Simulation summary

| Compound | Case | Theory | Remark | ΔE_TS (vs. separated reactants) [eV] | Activation barrier from the adsorbed state [eV] | Inhibitor-induced shift in transition-state energy (inhibited minus uninhibited surface, each at its best site) [eV] |
|---|---|---|---|---|---|---|
| a-HfO2 (6.7 OH/nm²) | reaction O-H* + Hf(NMe2)4 → O-Hf(NMe2)3* + HNMe2 (Hf(NMe2)4 = tetrakis(dimethylamido)hafnium) at a full inhibitor layer of dichlorodimethylsilane (bound by SiMe2Cl2 + H* → SiC2H6Cl* + HCl; 3.3 per nm²), 1.19 nm² periodic slab model | rev-vdW-DF2//r²SCAN+rVV10 | not checked against measurements; one patch of a glass that a learned potential made | 1.66 | 2.23 | 3.33 |